With LDA, we obtain for triclinic Cu₂C₄N₂H₄IBr (P1) (remark: doubtful) an average electron effective mass of 2.54 m0.